First-principles data

We ran DFT (PBEsol) on Co2Ir4GaAl (space group P4/mmm) (remark: without LO-TO splitting) and found that its maximum zone-center phonon frequency (no LO-TO splitting) is 345 cm^-1. When ordered SnS0.8Se0.2 (space group I4/m) is calculated with PET-OMat-S (machine-learned potential) (remark: without LO-TO splitting), the maximum zone-center phonon frequency (no LO-TO splitting) is 185 cm^-1. We ran DFT (PBEsol) on HfCr3Al2C2 (space group P3m1) (remark: without LO-TO splitting) and found that its maximum zone-center phonon frequency (no LO-TO splitting) is 690 cm^-1. We ran MACE-MPA-0 (machine-learned potential) on In2MnZnF6 (space group Fm-3m) (remark: without LO-TO splitting) and found that its maximum zone-center phonon frequency (no LO-TO splitting) is 422 cm^-1. We ran Stillinger-Weber (force field) on Hg2Zn5Te7 (space group I-4m2) (remark: without LO-TO splitting) and found that its maximum zone-center phonon frequency (no LO-TO splitting) is 276 cm^-1. We ran PET-MAD-S 1.6 (machine-learned potential) on Ba2Au3Pb4As (space group P-4m2) (remark: without LO-TO splitting) and found that its maximum zone-center phonon frequency (no LO-TO splitting) is 129 cm^-1. When La3Rh4Sn4 (space group Immm) is calculated with PET-OMAD-S (machine-learned potential) (remark: doubtful: it relaxed to a cell whose proportions differ from the given one's by over 8%; without LO-TO splitting), the maximum zone-center phonon frequency (no LO-TO splitting) is 214 cm^-1. When Ti4MnAg3 (space group P4/mmm) is calculated with MACE-MPA-0 (machine-learned potential) (remark: without LO-TO splitting), the maximum zone-center phonon frequency (no LO-TO splitting) is 229 cm^-1. We ran PET-OMat-S (machine-learned potential) on Re3Si2Te6 (space group P-31c) (remark: without LO-TO splitting) and found that its maximum zone-center phonon frequency (no LO-TO splitting) is 289 cm^-1. When C7H4NiO2S7 (space group C2/c) (at 4 GPa) is calculated with rVV10 (remark: without LO-TO splitting), the maximum zone-center phonon frequency (no LO-TO splitting) is 3069 cm^-1. When Tl2CdPbS4 (space group I-42m) is calculated with MACE-MPA-0 (machine-learned potential) (remark: without LO-TO splitting), the maximum zone-center phonon frequency (no LO-TO splitting) is 303 cm^-1. When Ru is calculated with DFT (PBEsol) (remark: without LO-TO splitting), the maximum zone-center phonon frequency (no LO-TO splitting) is 269 cm^-1.